First-principles data

a short-circuited Ru(0001)/ZrO2(111)/Ru(0001) capacitor with a polar Pca2_1 film (6 cation planes thick, hcp Ru strained to fit the film, abrupt single-domain model, polarization counted from cubic fluorite, polarized from bottom to top, with one O vacancy just above cation plane 1 from the bottom (by its place in the cubic fluorite), on a site that is threefold in the bulk, one per 46 Å², neutral cell) was studied in RPBE on r2SCAN+rVV10 geometries (remark: not checked against measurements; the vacancy moved to another sort of site, and these values are for that one), where its defect formation energy of the vacancy (chemical potential from O2 at 0 K, no correction applied) equals 3.10 eV. ferroelectric orthorhombic (Pca2_1) Hf0.5Zr0.5O2(111) sandwiched between short-circuited Ir(111) electrodes (6 cation planes thick, ordered alloy, fcc Ir strained to fit the film, abrupt single-domain model, polarization counted from cubic fluorite, polarized from bottom to top, with one O vacancy just above cation plane 4 from the bottom (by its place in the cubic fluorite), on a site that is threefold in the bulk, one per 45 Å², neutral cell) was studied in PBEsol with a finer k-mesh on r2SCAN+rVV10 geometries (remark: not checked against measurements; includes a local reversal of the film's polarization; the defect may be spread over several sites; includes a change in the film far from the defect; includes a slide or shear of the stack), where its defect formation energy of the vacancy (chemical potential from O2 at 0 K, no correction applied) equals 3.74 eV. a wurtzite Al0.67Sc0.33N(0001) capacitor with short-circuited Pt(111) electrodes (8 cation planes thick, ordered alloy with zigzag chains of the rarer cation, fcc Pt strained to fit the film, abrupt single-domain model, polarized from bottom to top, with one N vacancy in the layer of cation plane 2 from the bottom, one per 55 Å², neutral cell) was studied in spin-polarized r2SCAN+rVV10 on geometries relaxed without spin (remark: not checked against measurements), where its defect formation energy of the vacancy (chemical potential from N2 at 0 K, no correction applied) equals 3.64 eV.